Task: estimate the a mean-field microkinetic model on r2SCAN+rVV10//rev-vdW-DF2 (worse than guessing on published processes) result for thermal atomic layer deposition of Ru on Ru(0001) using [RuCl2(CO)3]2 and Si2H6 (doses: 10 Pa for 2 s then 100 Pa for 10 s, with 5 s purges) (remark: this model missed its lab check; the model has no sink for the precursor's carbon, so any that stays limits growth; some by-products' volatility is assumed; self-limited growth; the outcome rests on a by-product's vapour pressure, which is very unsure).
Answer: net Ru growth per cycle at 400 °C 26 atoms/nm²